According to r2SCAN+rVV10, pentakis(dimethylamido)tantalum adsorbed on bare Ru(0001) (1.01 nm² cell) has a d(Ta_ads–Ru_surf), shortest of 2.73 Å, a d(N_ads–Ru_surf), shortest of 2.18 Å, a d(C_ads–Ru_surf), shortest of 2.44 Å, a maximum fractional increase in the molecule's Ta-N bond length upon adsorption of 14 % and a Q_Bader(adsorbate) of -0.25 e.